{"formula": "surface-hydroxylated anatase TiO₂(001) (4.7 OH_t/nm²)", "case": "surface Ti atom (bonded to 5 O, and to I of the adsorbate; 1.6 Å below the adsorbate-free surface's top heavy atom; one of 3 alike) beside intact adsorbed HfI4, at a coverage of 0.78/nm²", "xc": "r²SCAN+rVV10", "remark": "the real surface's full reconstruction is left out", "distance from Ti to its nearest bonded O neighbour [angstrom]": 1.85, "longest Ti–O bond length [angstrom]": 1.97, "length of the Ti-I bond to the adsorbed species [angstrom]": 3.07}